Experimentally, Gd3Ga5O12 (Ia-3d) has a shear modulus of 88.41 GPa (garnet, single crystal, 293 K, Hill average of single-crystal constants, adiabatic, ultrasonic pulse) and a Young's modulus of 225 GPa (single crystal, undoped). At the r²SCAN level, Gd3Ga5O12 (space group Ia-3d) shows a shear modulus of 87 GPa and an E of 223 GPa. At the r²SCAN level, TlP5 (thallium pentaphosphide) (space group Pmc2_1) shows an E_f of -0.06 eV/atom. According to the study of a defect (r2SCAN, against HSE06's band edges, with one trapped carrier's self-interaction removed), an interstitial zinc atom (Zn_i) in monoclinic Y2MoO6 has a defect formation energy for a midgap Fermi level, minimized over the allowed atomic chemical potentials of 0.58 eV and an interstitial formation energy at mid-gap (elemental reference) of -0.04 eV. According to GW (G₀W₀@r2SCAN), GaGeO3 (space group P-31m) (start: r²SCAN) has a calculated band gap of 4.73 eV. At the the study of doping limits (r2SCAN+rVV10, against HSE06's band edges) level, As2Se3 (arsenic triselenide) (space group C2/m) shows a depth of the n-type pinning level below the bottom of the conduction band of 0.286 eV and a p-type doping limit above the VBM of -0.17 eV. At the PBEsol level, V6Si5 (space group Ibam) (elements: metals) shows a ΔE for the lowest-energy site swap of two unlike atoms of 2.76 eV. According to r2SCAN+rVV10, La2ICl5 (space group Cm) has a mass density of 3.39 g/cm^3, a ΔE vs. competing phases of 154 meV/atom and an E_coh of 4.57 eV/atom. Experimentally, Na4MgSi2Se6 (C2) has a band gap of 2.85 eV (monoclinic). According to HSE06, Na4MgSi2Se6 (space group C2) has a calculated band gap of 3.76 eV.